Computed values

Formula; System; Functional; Remark; Alloy formation energy referenced to the corresponding Sb3GaSe4Te2 and Sb3GaS4Te2 sheets [meV atom⁻¹]
Sb3GaSe2S2Te2; sheet; BLYP; doubtful: it includes the strain energy of another functional's geometry; 11.52